DFT results

| crystal | space group | case | theory | remark | result |
|---|---|---|---|---|---|
| wurtzite beryllium oxide | - | vacancy-B pair (V_Be–B_Be) | HSE | - | μ_spin(q = +1) 2 μB; μ_spin(q = 0) 1 μB; μ_spin(q = -1) 0 μB; μ_spin(q = -3) 0 μB |
| monoclinic HfO2 | P21/c | Ti on Hf's site next to interstitial N | HSE | Ti_Hf–N_i(+5) may not be converged; Ti_Hf–N_i can rearrange into a lower defect | μ_spin(q = +5) 0 μB |
| h-boron nitride | - | vacancy-N pair (V_B–N_B) | HSE | N_B–v_B(+3) can rearrange into a lower defect; a lower state of N_B–v_B(+3) may be missing; N_B–v_B(+3) may not be converged | μ_spin(q = +3) 0 μB |
| monoclinic ZrO2 | P21/c | Sr on Zr's site next to interstitial F | HSE | Sr_Zr–F_i(-1) can rearrange into a lower defect; the host may rearrange around Sr_Zr–F_i(-1); Sr_Zr–F_i can rearrange into a lower defect | μ_spin(q = -1) 0 μB |
| IGZO | P2/m, #10 | H-Sn pair (Hᵢ–Sn_Ga), ordered alloy | HSE | - | μ_spin(q = +2) 0 μB; μ_spin(q = 0) 0 μB |
| beta-gallium oxide | C2/m, #12 | Mg-Ca pair (Mg_Ga–Ca_Ga) | HSE | the host may rearrange around Ca_Ga–Mg_Ga(+1) | μ_spin(q = +1) 1 μB |
| HfZrO4 | Pc | Ga on Hf's site next to La on Hf's site, an ordered alloy | HSE | the host may rearrange around Ga_Hf–La_Hf(+1); a lower state of Ga_Hf–La_Hf(+1) may be missing | μ_spin(q = +1) 1 μB |
| alpha-gallium nitride | - | P-Li pair (P_N–Li_Ga) | HSE | Li_Ga–P_N(+2) can rearrange into a lower defect; Li_Ga–P_N can rearrange into a lower defect | μ_spin(q = +2) 0 μB |
| rutile tin dioxide | P4₂/mnm, #136 | vacancy-Sb pair (V_Sn–Sb_Sn) | HSE | Sb_Sn–v_Sn(+1) can rearrange into a lower defect; the host may rearrange around Sb_Sn–v_Sn(+1); Sb_Sn–v_Sn can rearrange into a lower defect; another spin is within 0.1 eV | μ_spin(q = +1) 0 μB |
| α-quartz silica | - | Cu-Ga pair (Cuᵢ–Ga_Si) | HSE | - | μ_spin(q = +1) 1 μB; μ_spin(q = 0) 0 μB |
| hexagonal La2O3 | P-3m1 | Sr on La's site next to Zr on La's site | HSE | the host may rearrange around Sr_La–Zr_La(+1) | μ_spin(q = +1) 1 μB |
| anatase titanium dioxide | I4₁/amd, #141 | vacancy-F pair (V_Ti–F_O) | HSE | the host may rearrange around F_O–v_Ti(+1) | μ_spin(q = +1) 2 μB |
| θ-Al2O3 | C2/m | Hf on Al's site next to Mg on Al's site | HSE | - | μ_spin(q = +1) 1 μB; μ_spin(q = 0) 0 μB; μ_spin(q = -1) 1 μB; μ_spin(q = -2) 0 μB |
| α-quartz germanium dioxide | P3₁21, #152 | Y on the Ge site | HSE | Y_Ge can rearrange into a lower defect; the host may rearrange around Y_Ge(+2); a lower state of Y_Ge(+2) may be missing; another spin is within 0.1 eV | μ_spin(q = +2) 1 μB |
| sinoite (disilicon dinitride oxide) | - | H-O pair (Hᵢ–O_N) | HSE | - | μ_spin(q = 0) 0 μB |
| ZrSiO4 | I41/amd | N on O's site | HSE | the host may rearrange around N_O(+4) | μ_spin(q = +4) 1 μB |